Computed values

HSE06 hybrid DFT predicts that KAl11O16(OH)2 (#166) has a computed Eg^dir of 6.47 eV. r2SCAN meta-GGA gives MnFe4Si3 (Cmcm) a volume of 11.7 Å³ per atom. r²SCAN+rVV10 predicts that the (10-14) surface of AgAuSc2O4 (R-3m) has a surface energy γ of 1.01 J m-2. r2SCAN meta-GGA predicts that CsY2Hf3N6 (#164) has a volume of 14.4 Å³ per atom. r2SCAN meta-GGA gives CsPt4Ge4 (I4/m) a net magnetic moment μ of 0.00 μB per atom. r2SCAN meta-GGA predicts that Zr3O (#194) has a shear modulus of 38 GPa and a modulus of elasticity in tension of 104 GPa. r2SCAN meta-GGA predicts that BaLa4Al3Si7 (P-6m2) has a shear modulus of 43 GPa and a modulus of elasticity in tension of 108 GPa. RPBE gives the (001) face of Nb2ZnAl7 (#38) (slab: large) a H adsorption energy (RPBE) of -0.10 eV, a N adsorption energy (RPBE) of -1.18 eV and a DFT-RPBE ΔΔE_ads(H − N) of 1.08 eV. the study of a defect (r²SCAN+rVV10, along one configuration coordinate) predicts that As on the Se site in ε-InSe (#187) has a Huang-Rhys factor of the defect of 15.1 and a room-temperature linewidth of the acceptor emission band of 0.26 eV. r²SCAN+rVV10 gives Ba5Bi3O (#140) a bulk modulus B of 29 GPa. r2SCAN meta-GGA gives CsTa6Nb12C9O6 (P-31m) a formation energy of -1.24 eV per atom. r2SCAN meta-GGA predicts that Sr8Ca7CrO16 (#2) (remark: the magnetic order is undecided) has a largest site-resolved magnetic moment of 3.14 Bohr magnetons, a Js of 0.09 T and an energetic preference for ferromagnetism over the lowest-lying alternative ordering of 0.0 meV per magnetic atom.